First-principles data

Compound, Case, Method, Average distance between the defect H and its 2 neighbouring Cd atoms in a supercell of 64 lattice sites sampled at a single k-point [Å]
zinc-blende CdTe, "complex formed by a Te vacancy and a H interstitial defect, q = +1, C2v", HSE06 at r2SCAN's lattice, 1.953